DFT results

crystal & symmetry & theory & result \\
\hline
BiSn2InCs4 & C2/c, No. 15 & HSE06 & computed bandgap 0.93 eV \\
LuCuO3 & Cmc21 & r²SCAN+U & E_f -2.27 eV per atom \\